Calculated properties

| formula | space group | system | functional | remark | result | experiment |
|---|---|---|---|---|---|---|
| cubic perovskite NbO3Sr | Pm-3m | -2.25% (110) biaxial strain | SCAN | - | average DOS within approximately ±0.2 eV of the Fermi level 0.225 states/eV per atom | - |
| tetragonal C2NbZr | P4/nmm | - | GGA-PBEsol | doubtful | average DOS within approximately ±0.2 eV of the Fermi level 0.335 states/eV per atom | - |
| monoclinic C2Mo3N2Nb | Pm | - | LAK | - | average DOS within approximately ±0.2 eV of the Fermi level 0.252 states/eV per atom | - |
| tetragonal tungsten disilicide | I4/mmm | uniaxial strain ∥ [001]: -1.2% | r²SCAN+SOC | - | average DOS within approximately ±0.2 eV of the Fermi level 0.070 states/eV per atom | - |
| cubic AgAuInPd | F-43m | - | GGA-PBE | - | average DOS within approximately ±0.2 eV of the Fermi level 0.307 states/eV per atom; average vF 12.01 10⁵ m/s | - |
| hexagonal N3RuVZr | P-6 | - | GGA-PBEsol | - | average DOS within approximately ±0.2 eV of the Fermi level 0.561 states/eV per atom | - |
| cubic AlCu2Mo | F-43m | - | GGA-PBE | - | average DOS within approximately ±0.2 eV of the Fermi level 0.813 states/eV per atom; average vF 2.787 10⁵ m/s; spin polarization ratio near the Fermi energy 14.02 %; maximum atom-resolved spin moment 1.115 μB; direction-averaged Drude plasma frequency 3.882 eV; directionally averaged resistivity–mean free path product 11.11 10⁻¹⁶ Ω m² | - |
| tetragonal BrCNaSr2 | P4mm | uniaxial strain ∥ [100]: +0.75% | LDA | - | average DOS within approximately ±0.2 eV of the Fermi level 0.351 states/eV per atom | - |
| orthorhombic titanium monosilicide (TiSi) | Cmmm | - | LDA | - | average DOS within approximately ±0.2 eV of the Fermi level 0.521 states/eV per atom | - |
| cubic FePd3 | Pm-3m | using the Ni3Fe cell parameters | LDA | - | average DOS within approximately ±0.2 eV of the Fermi level 1.067 states/eV per atom; average vF 3.072 10⁵ m/s; spin polarization ratio near the Fermi energy -47.84 %; maximum atom-resolved spin moment 2.708 μB | unstrained FePd3 (ordered, Pm-3m): ordered moment 3.1 μB (for Fe) |
| tetragonal Fe2Mn3Ni3 | P-4m2 | using the Fe2Pt3Ni3 cell parameters | LDA | - | average DOS within approximately ±0.2 eV of the Fermi level 1.652 states/eV per atom; spin polarization ratio near the Fermi energy -1.53 %; maximum atom-resolved spin moment 2.999 μB | - |
| fcc iron | Fm-3m | - | GGA-PBEsol | not the ground state | average DOS within approximately ±0.2 eV of the Fermi level 1.638 states/eV per atom; average vF 3.706 10⁵ m/s; maximum atom-resolved spin moment 0.000 μB | ordered moment 0.7 μB (fcc, for Fe, metastable fcc phase) |
| tetragonal Hf2RuV | P4/mmm | - | WC | - | average DOS within approximately ±0.2 eV of the Fermi level 1.281 states/eV per atom; average vF 3.542 10⁵ m/s | - |
| tetragonal LaNiO4Sc | I4mm | at p = 4 GPa | GGA-PBEsol | - | average DOS within approximately ±0.2 eV of the Fermi level 0.258 states/eV per atom; spin polarization ratio near the Fermi energy -60.29 %; maximum atom-resolved spin moment 0.281 μB | - |
| hexagonal NbS4W | P-6m2 | - | LDA | - | average DOS within approximately ±0.2 eV of the Fermi level 0.430 states/eV per atom | - |
| monoclinic CuZr | Cm | - | r²SCAN | - | average DOS within approximately ±0.2 eV of the Fermi level 0.890 states/eV per atom | - |
| trigonal zirconium ditelluride (ZrTe2) | P-3m1 | - | r²SCAN+rVV10 | - | average DOS within approximately ±0.2 eV of the Fermi level 0.206 states/eV per atom; average vF 3.992 10⁵ m/s | - |
| monoclinic N2NbPTa2 | Pm | - | r²SCAN | - | average DOS within approximately ±0.2 eV of the Fermi level 0.217 states/eV per atom | - |
| C5Si3 | P3m1 | at 2 GPa | r²SCAN | - | average DOS within approximately ±0.2 eV of the Fermi level 0.175 states/eV per atom | - |
| rhombohedral ordered Hf0.6Zr0.4N | R-3m | - | r²SCAN | - | average DOS within approximately ±0.2 eV of the Fermi level 0.320 states/eV per atom | - |
| orthorhombic CoCu7 | Pmmm | using the Fe7Co cell parameters | GGA-PBE | - | average DOS within approximately ±0.2 eV of the Fermi level 0.544 states/eV per atom; spin polarization ratio near the Fermi energy -39.95 %; maximum atom-resolved spin moment 1.372 μB | - |
| tetragonal Cd2CoGa3Ho | P-4m2 | +1.5% (001) biaxial strain | GGA-PBE | - | average DOS within approximately ±0.2 eV of the Fermi level 0.804 states/eV per atom; spin polarization ratio near the Fermi energy -37.30 %; maximum atom-resolved spin moment 3.568 μB; strain energy 2.693 meV atom⁻¹; mean in-plane normal stress in the tension-positive convention 1.532 GPa | - |
| orthorhombic ordered W0.5Mo0.5N | Pmm2 | - | LDA | - | average DOS within approximately ±0.2 eV of the Fermi level 0.521 states/eV per atom; average vF 5.260 10⁵ m/s | - |
| B2 GaRu | Pm-3m | - | GGA-PBEsol | - | average DOS within approximately ±0.2 eV of the Fermi level 0.893 states/eV per atom; average vF 4.823 10⁵ m/s | - |
| monoclinic MoSi6TaV | P2 | - | PBEsol+SOC | - | average DOS within approximately ±0.2 eV of the Fermi level 0.406 states/eV per atom | - |
| Sn5Ge3 | P-43m | - | LDA (VWN) | - | average DOS within approximately ±0.2 eV of the Fermi level 0.074 states/eV per atom | - |
| orthorhombic AgAuSn8 | C222 | -1.5% (001) biaxial strain | GGA-PBEsol | doubtful | average DOS within approximately ±0.2 eV of the Fermi level 0.432 states/eV per atom; strain energy 3.280 meV atom⁻¹ | - |
| cubic BiO6Pb2Ti | Fm-3m | at p = 4 GPa | LAK | - | average DOS within approximately ±0.2 eV of the Fermi level 0.194 states/eV per atom | - |
| tetragonal CGe2SnZr2 | I-4m2 | - | GGA-PBEsol | doubtful | average DOS within approximately ±0.2 eV of the Fermi level 0.428 states/eV per atom | - |
| cubic InLi2Ni | F-43m | +1.2% (111) biaxial strain | GGA-PBE | - | average DOS within approximately ±0.2 eV of the Fermi level 0.463 states/eV per atom; average vF 6.821 10⁵ m/s | - |
| orthorhombic NbW5 | Cmmm | - | GGA-PBEsol | - | average DOS within approximately ±0.2 eV of the Fermi level 0.418 states/eV per atom; G_Hill 138.0 GPa; Young's modulus (Voigt–Reuss–Hill average) 358.4 GPa | - |
| hexagonal close-packed tin | - | - | GGA-PBEsol | - | average DOS within approximately ±0.2 eV of the Fermi level 0.508 states/eV per atom; average vF 12.50 10⁵ m/s; relative energy (diamond lattice taken as zero) 5.87 meV atom⁻¹ | - |